DFT results

| compound | space group | functional | result | experiment |
|---|---|---|---|---|
| tetragonal Bi2 O1 Y4 | I4/mmm, #139 | r2SCAN | volumetric mass density 7.35 g/cm^3; energy relative to competing phases 129 meV atom⁻¹; crystal binding energy relative to isolated atoms 4.87 eV/atom; DOS(EF) 0.41 per eV per atom | - |
| tetragonal barium tetrafluorostannate (BaSnF4) | P4/nmm, #129 | rev-vdW-DF2 | volumetric mass density 5.27 g/cm^3; energy relative to competing phases -23 meV atom⁻¹ | density = 5.15 g/cm³ (tetragonal, X-ray density) |
| orthorhombic Ga1 N1 O2 Zn2 | Cmc21, #36 | r2SCAN+rVV10 | volumetric mass density 5.88 g/cm^3; energy relative to competing phases 6 meV atom⁻¹; crystal binding energy relative to isolated atoms 4.14 eV/atom | - |
| monoclinic Cl8 Mg1 Tl2 | C2/m, #12 | r2SCAN+rVV10 | volumetric mass density 4.12 g/cm^3; energy relative to competing phases 18 meV atom⁻¹; crystal binding energy relative to isolated atoms 2.82 eV/atom | - |